DFT results

Crystal; Space group; System; Theory; Remark; Result
α-PbO2-like TiO2 with 1 Ti → Zn and 1 O vacancy per 16-formula-unit cell; -; stress-free, lowest-energy arrangement identified; r2SCAN+rVV10; "this method missed its lab check; these methods wrongly put other TiO2 phases below rutile; the α-PbO2-type cell's phonons weren't tested"; total energy referenced to the rutile polymorph 8.0 meV per formula unit
α-quartz SiO2; -; N atom occupying an O lattice site (NO), charge +1, spin 1, about C1 symmetry, nucleus: Si with 3 O at 1.58 to 1.59 Å and 1 N at 1.80 Å, 1.8 Å from the atom with the most spin; HSE06; "HSE06, which gave the structure, may spread the hole too far; the isotropic part lacks core polarization"; "Fermi-contact hyperfine coupling a for silicon-29 22.7 MHz; ²⁹Si anisotropic HFCC A_aniso (A∥ = A_iso + 2A_aniso) -0.70 MHz"
an adlayer of atomic C on Mo/Si-terminated tetragonal MoSi2(110); -; 1.25 nm² cell; RPBE//rev-vdW-DF2; "not checked against measurements; the surface itself rearranges; lies above a mixture of thinner and denser layers in rev-vdW-DF2"; adsorbate formation energy averaged over the layer, 5.6 nm⁻², with chemical potentials set by CH4(g) and H2(g) 2.58 eV
amorphous In-Ga-Zn-O (In:Ga:Zn = 1:3:6); -; "Zn atom (bonded to 4 O; to 5 O without the defect; 2.58 Å from the defect) at an O vacancy holding one H (charge -1; as H on metal; the missing O was bonded to 2 Ga and 2 Zn; nearest metals Ga at 1.3 Å, Zn at 1.8 Å, Zn at 2.0 Å, Zn at 3.1 Å and Ga at 3.6 Å)"; LAK on r2SCAN geometries; "such values missed their lab check; a learned potential made the glass; metals trap two of the electrons, and in HSE06 such forms are almost never as stable as charge +1; includes a lasting rearrangement of the glass"; ⁶⁷Zn quadrupole coupling C_Q (eQV_zz/h) 30.2 MHz
gas-phase reaction COF2 → COF + F; -; -; r2SCAN-D4//PBE0-D3(BJ); -; ΔH_diss(298 K) of the bond 501.5 kJ mol⁻¹
rutile GeO2; -; N atom occupying an O lattice site paired with an O monovacancy (NO–VO), charge +2, spin 1/2, about C2v symmetry, nucleus: N with 3 Ge at 1.86 to 2.11 Å, part of the defect and with the most spin; PBEsol on HSE06 geometries; -; "isotropic part of the nitrogen-14 hyperfine tensor 24.3 MHz; dipolar hyperfine coupling T of ¹⁴N (A∥ = A_iso + 2T) 36.6 MHz; CQ(¹⁴N) 1.60 MHz; integrated spin magnetization in the atom's Voronoi volume 0.762 electrons"
gaseous Rh(Me-amd)⁺; -; doublet, cation of: (N,N'-dimethylacetamidinato)rhodium; ωB97X-D3(BJ); -; zero-point energy correction 3.583 eV
InGaZnO4; P2/m; Mg on Zn's site next to Sn on In's site, Ga and Zn ordered in rows, charge +1, on the In site with 6 O at 2.17 to 2.23 Å, atom: Mg with 5 O at 1.96 to 2.19 Å, part of the defect; HSE06 ΔSCF on r2SCAN geometries; "such values missed their lab check, which had only other elements; the frozen core may make Mg's shifts 10 to 20% too large"; Mg 2p XPS chemical shift vs. Mg on the Zn site (q = 0) 0.32 eV
gas-phase reaction Hf2Cl8 → 2 HfCl4; -; -; PBE0-D3(BJ); not checked against measurements; "reaction enthalpy for dissociation at 298 K 33.8 kJ mol⁻¹; reaction entropy change, ΔSr, at 298 K and 1 bar 153 J/(mol K)"
thermal ALD of Al3Ta on Al-terminated Al3Ta(110) from TaF5, then Al(N(CH3)2)3, then H2; -; doses: 10 Pa for 2 s then 100 Pa for 10 s then 100 Pa for 10 s, with 5 s purges; a mean-field microkinetic model on rev-vdW-DF2 (worse than guessing on published processes); "this model missed its lab check; saturation is unsure, as dense layers rebuild the surface; no growth of Al3Ta, with solid TaC favoured; that may be false, as this functional puts deposition too far uphill; not yet steady"; "net growth per cycle (GPC) of Al at 100 °C -0.060 atoms/nm²; net growth per cycle (GPC) of Ta at 100 °C 0.039 atoms/nm²"
Be-doped rock-salt MgO (1 Be replacing Mg in 16 formula units); -; (001) film, -2% epitaxial strain, Cm phase; r2SCAN+rVV10; not checked against measurements; "normalised weight w_O at the valence band edge 0.98; proportion of the conduction band edge derived from oxygen states 0.50; proportion of the conduction band edge derived from magnesium states 0.43; proportion of the conduction band edge derived from beryllium states 0.07"
gas-phase bond fission Ge2H6 → 2 GeH3; -; -; B2GP-PLYP-D3(BJ)//ωB97X-D3(BJ); not checked against measurements; bond cleavage energy at 0 K 3.01 eV
adsorbed iridium cluster of 5 atoms on clean ZrN(100); -; most stable configuration found, no reaction with the surface; RPBE; "the same calculation in r2SCAN+rVV10 missed its lab check; the program warned about an electronic state"; "cluster binding energy per atom vs. separated adatoms on the surface (positive = bound) 0.70 eV; detachment energy of one atom to an isolated adatom 0.72 eV; formation energy per atom relative to the bulk metal 1.00 eV; average energy per atom needed to remove all atoms of the cluster from the surface to vacuum as free atoms 5.53 eV; fragmentation energy, N → 3 + 2 atoms, both fragments adsorbed 1.24 eV"
one Cu atom on free-standing monolayer h-BN with an isolated B vacancy, rim-substituted by 3 O atoms; -; -; rev-vdW-DF2 on r2SCAN+rVV10 geometries; the same calculation in r2SCAN+rVV10 missed its lab check; "maximum binding energy over all sites, relative to the free atom (positive = bound) 0.28 eV; penetration transition-state energy vs. free atom 2.15 eV; most favorable site energy, adatom on the perfect sheet as reference 0.06 eV; energy difference between the penetration transition state and an adatom on the pristine sheet, positive if the transition state is higher 2.50 eV"
(Mg, Hf)-codoped wurtzite AlN (25% and 25% of cation sites, respectively) with alternating doped and undoped basal planes; -; variable-cell relaxation to zero stress, Al24Mg12Hf12N48 supercell; LDA; the same calculation in r2SCAN+rVV10 missed its lab check; "high-frequency dielectric constant perpendicular to the c axis 5.57; ε∞ (E ∥ c) 5.87"
clean Si(001)-2×1; -; reaction AsH2C(CH3)3(g) → AsHC(CH3)3* + H* (dissociative adsorption) at neighbouring atoms of two dimers in one row (bare Si and bare Si), 2.36 nm² cell; rev-vdW-DF2//r2SCAN+rVV10; "not checked against measurements; the path was followed in a higher electronic state"; overall reaction energy, from the separated reactants to the product -2.06 eV